We ran ωB97M-V//ωB97X-D3(BJ) on gaseous NiCl2(C2H4)⁺ (rearranged, cation of: dichloro(ethylene)nickel) and found that its ground-state spin multiplicity (2S + 1) is 2. We ran ωB97M-V//PBE0-D3(BJ) on gaseous Cu(iPr-amd)2 (iPr-amd: N,N'-diisopropylacetamidinato) and found that its ground-state multiplicity is 2. When gaseous Fe(PF3)2⁻ (anion of: bis(trifluorophosphine)iron) is calculated with ωB97M-V//ωB97X-D3(BJ), the ground-state spin multiplicity (2S + 1) is 4. When gaseous ZrF(OH)2⁻ (anion of: fluorodihydroxozirconium) is calculated with ωB97M-V//ωB97X-D3(BJ), the ground-state spin multiplicity (2S + 1) is 1. When gaseous Re(OMe)⁻ (anion of: methoxorhenium) is calculated with ωB97M-V//ωB97X-D3(BJ), the ground-state spin multiplicity (2S + 1) is 6. When gaseous WCl3(NH2) (name: amidotrichlorotungsten) is calculated with ωB97M-V//ωB97X-D3(BJ), the ground-state spin multiplicity (2S + 1) is 3. We ran ωB97M-V//ωB97X-D3(BJ) on gaseous ZrOI⁻ (anion of: iodooxozirconium) (remark: spin-contaminated) and found that its ground-state spin multiplicity (2S + 1) is 1. We ran ωB97M-V//ωB97X-D3(BJ) on gaseous IrMeCl2 (name: dichloro(methyl)iridium) and found that its ground-state spin multiplicity (2S + 1) is 3. When gaseous V(OMe)4⁺ (cation of: tetramethoxovanadium) is calculated with ωB97M-V//ωB97X-D3(BJ), the ground-state spin multiplicity (2S + 1) is 1. When gaseous IrH(chd)⁺ (cation of: (1,3-cyclohexadiene)hydridoiridium) is calculated with ωB97M-V//ωB97X-D3(BJ), the ground-state spin multiplicity (2S + 1) is 2. When gaseous Ru(CO)(NH3)⁺ (cation of: ammine(carbonyl)ruthenium) is calculated with ωB97M-V//ωB97X-D3(BJ) (remark: a ground state's spin is unsure), the ground-state spin multiplicity (2S + 1) is 4. We ran ωB97M-V//ωB97X-D3(BJ) on gaseous TiBr2 (name: titanium dibromide) and found that its ground-state spin multiplicity (2S + 1) is 3. When gaseous SiF(NCO) (name: fluoro(isocyanato)silicon) is calculated with ωB97M-V//ωB97X-D3(BJ), the ground-state spin multiplicity (2S + 1) is 1. When gaseous Co(C2H4)2⁺ (cation of: bis(ethylene)cobalt) is calculated with ωB97M-V//ωB97X-D3(BJ), the ground-state spin multiplicity (2S + 1) is 3. We ran ωB97M-V//ωB97X-D3(BJ) on gaseous FeCl(CO) (name: carbonylchloroiron) and found that its ground-state spin multiplicity (2S + 1) is 4. We ran ωB97M-V//ωB97X-D3(BJ) on gaseous Nb(NEt2) (name: (diethylamido)niobium) and found that its ground-state spin multiplicity (2S + 1) is 5.